Computed values

| Compound | System | Functional | Remark | Result |
|---|---|---|---|---|
| beta-Si3N4 (0001) with 6.0 OH and 6.0 NH groups per nm² | reaction Ru(cymene)(chd) → Ru(cymene)* + chd (Ru(cymene)(chd) = (1,3-cyclohexadiene)(p-cymene)ruthenium), 1.50 nm² supercell | optB88-vdW//r2SCAN+rVV10 | r2SCAN+rVV10 missed its lab check on barriers; a lower path may exist; from a constrained structure, not a true saddle; the slab has a lower form | surface reaction barrier starting from the adsorbed state 3.14 eV; ΔE‡ relative to the separated reactants 2.11 eV |
| (2×1)-reconstructed Si(100) carrying one H on every dimer atom | etch step (*Si)2SiF2 + HF(g) → (*Si)SiF3 + *SiH (HF breaking the Si-Si back bond; once the site has reacted with 1 HF), 1.18 nm² surface cell | ωB97M-V//r2SCAN+rVV10 with a CCSD(T) cluster correction | r2SCAN+rVV10 missed its lab check on barriers | E(TS) − E(adsorbed state) 1.87 eV; saddle-point energy relative to the separated reactants 1.60 eV; activation energy of the reverse reaction 2.88 eV |
| amorphous SiO2 with 4.1 OH per nm² | reaction OH* + triazole → C2H2N3* + H2O (triazole = 1,2,4-triazole), 1.45 nm² cell | HSE06-D3(BJ)//r2SCAN+rVV10 | r2SCAN+rVV10 missed its lab check on barriers; one patch of a glass that a learned potential made; the slab has a lower form | surface reaction barrier starting from the adsorbed state 1.40 eV; ΔE‡ relative to the separated reactants 0.16 eV |
| hydroxylated (0001) surface of α-Al2O3 with a bridging OH density of 15.3 nm⁻² | reaction O-H* + O-Si(SiCl3)Cl2* → (O)2Si(SiCl3)Cl* + HCl (later ligand exchange; following O-H* + Si2Cl6 → O-Si(SiCl3)Cl2* + HCl; the grafted Si is bonded to one O and two OH of the surface; SiCl3 = trichlorosilyl), 1.37 nm² surface cell | rev-vdW-DF2//r2SCAN+rVV10 | r2SCAN+rVV10 missed its lab check on barriers; a lower path may exist; other bonds change too; the products lie above the transition state; the saddle covers only part of the step | E_act 0.37 eV; overall energy barrier including desorption (largest rise from any state to a later one) 0.88 eV |
| bare Ge(100), with buckled dimers (p(2×2)) | reaction MoO2Cl2 → MoO2Cl* + Cl* (dissociative adsorption), 1.28 nm² surface cell | HSE06-D3(BJ)//r2SCAN+rVV10 | r2SCAN+rVV10 missed its lab check on barriers | barrier height referenced to the adsorbed state 0.24 eV; ΔETS with reactants at infinite separation as reference -1.41 eV; activation energy of the reverse reaction 0.68 eV |
| otherwise bare Si(001)-(2×1) | reaction Br* + H* → HBr(g) (recombinative desorption) at facing atoms of two dimer rows (Ge-Br and Ge-H), 2.36 nm² surface cell | r2SCAN+rVV10 | this method missed its lab check on barriers; a bare dimer is flat rather than buckled in some state; a state with two lone dangling bonds may have a lower, spin-polarized form; no saddle was found | E_act 2.00 eV |
| clean Si(001)-2×1, strained by −1.5% in its plane | reaction Pb (adatom) + Si (top layer) → Pb (top layer) + Si (adatom) (an adatom's exchange into the top layer), 2.29 nm² cell | RPBE//r2SCAN+rVV10 | not checked against measurements; a higher saddle may lie on the way; a structure isn't fully relaxed | E_act 1.33 eV; activation energy of the reverse reaction 0.90 eV |
| clean monoclinic HfO2(-111) surface | ligand transfer O* + SO2Cl2 → O-SO2Cl* + Cl*, which hands Cl to a top Hf atom (originally bonded to 6 O), 1.31 nm² surface cell | rev-vdW-DF2//r2SCAN+rVV10 | not checked against measurements; the barrier may be largely the molecule's release from another site; the ligand ends on another atom | E(TS) − E(adsorbed state) 0.33 eV; saddle-point energy relative to the separated reactants -0.41 eV; activation energy of the reverse reaction 1.61 eV; overall barrier (largest rise from any state to a later one) 0.33 eV |